## vacant Ge site near the interface between a SiO2 layer and the underlying Si0.75Ge0.25(110) held at the in-plane lattice constant of Si, 2.8 Å deep in Si0.75Ge0.25, measured from interface 1, 4-fold coordinated by Si
TASK results
remark: one site in one model; a nearby site is lower; a lower state of another sort isn't counted; includes a wider rearrangement of the stack; not converged with the cell's size; the same calculation in HSE06 missed its lab check
effective correlation energy U_eff at charge state 0: 1.14 eV
effective correlation energy U_eff at charge state -1: 0.41 eV

## interstitial hydrogen near the interface between amorphous La2O3 and the underlying amorphous HfO2, within amorphous HfO2, 2.6 Å off interface 1, attached to 1 O in charge state q = +1, to 1 Hf and 2 La in charge state q = -1
r2SCAN results
remark: one site in one model; the H stays a proton, with its electrons on the stack's own atoms; not converged with the cell's size; a charge may be bound only by the small cell; its depth differs with its charge; the same calculation in HSE06 missed its lab check
effective correlation energy U_eff at charge state 0: -2.77 eV

## a P vacancy near the interface of HfO2 on In-terminated InP(001), 2.0 Å into the InP from interface 2, the lower cation-terminated (001) face of InP against HfO2, at a site bonded to 4 In
HSE06 results
remark: one site in one model; the defect moves or rebonds away from this site; includes a wider rearrangement of the stack; not converged with the cell's size; this method missed its lab check
effective correlation energy U_eff at charge state -2: -0.24 eV
effective correlation energy U_eff at charge state -3: 0.66 eV

## threefold-coordinated C with one dangling bond and three C neighbours, near the SiO2/diamond(111) interface, 0.9 Å into the diamond from interface 1
r2SCAN results
remark: one site in one model; the same calculation in HSE06 failed its lab check on Si and SiC
effective correlation energy U_eff at charge state 0: 3.07 eV

## near-interfacial V_Si center in a Si3N4-on-Si(001) stack, depth 5.4 Å in Si (interface 1), site coordinated by 4 Si
TASK results
remark: one site in one model; the same calculation in HSE06 missed its lab check
effective correlation energy U_eff at charge state +1: 0.04 eV
effective correlation energy U_eff at charge state 0: 1.19 eV
effective correlation energy U_eff at charge state -1: 0.16 eV

## interstitial nitrogen near the interface between amorphous SiO2 and the underlying amorphous InGaZnO4, 1.8 Å into the amorphous InGaZnO4 from interface 2, bonded to 1 Ga + 2 O at charge +3, bonded to 1 In + 1 O + 1 Si + 1 Zn at charge -1
HISS results
remark: one site in one model; includes a wider rearrangement of the stack; its depth differs with its charge; the same calculation in HSE06 missed its lab check
effective correlation energy U_eff at charge state 0: 1.54 eV

## a Si vacancy near the interface of SiO2 on relaxed Si0.5Ge0.5(001), 3.3 Å into the Si0.5Ge0.5 from interface 2, at a site bonded to 2 Ge + 2 Si
r2SCAN results
remark: one site in one model; a nearby site is lower; a lower state of another sort isn't counted; includes a wider rearrangement of the stack; the same calculation in HSE06 missed its lab check
effective correlation energy U_eff at charge state +1: 0.63 eV
effective correlation energy U_eff at charge state 0: 0.30 eV
effective correlation energy U_eff at charge state -1: 0.50 eV

## Hf-on-Al substitutional defect near the amorphous HfO2/amorphous Al2O3 heterointerface, d = 0.4 Å from interface 1 into a-Al2O3, local coordination 5 × O
HISS results
remark: one site in one model; not converged with the cell's size; the same calculation in HSE06 missed its lab check
effective correlation energy U_eff at charge state 0: 0.12 eV